Task: estimate the MS2 result for SiC₃ [P4̄m2, #115] (remark: doubtful: the cell and its end members may not have kept one structure).
Answer: energy of mixing from C and Si in the Fd-3m structure 457.9 meV/atom

Task: estimate the MEAM (force field) result for Si₃C₅ [P4̄3m, #215].
Answer: energy of mixing from C and Si in the Fd-3m structure -128.1 meV/atom

Task: estimate the LDA result for Si₅C₃ [P4̄3m, #215].
Answer: energy of mixing from C and Si in the Fd-3m structure 176.7 meV/atom